DFT results

intermediate in the aqueous cleavage of the Si-C bond of SiF3-CH2NH2 (a cluster model of a low-k film, as made or after a plasma) by acid hydrolysis with H3O⁺, 3 further explicit waters, etchant at 1 mol/L, associative path; at this point: adduct | ωB97M-V/SMD//B3LYP-D4 | WBI of the Si–C bond to the leaving group: 0.68 | partial charge on the central Si from IAO population analysis: 1.89 e | charge of the departing C atom in the intrinsic atomic orbital basis: -0.56 e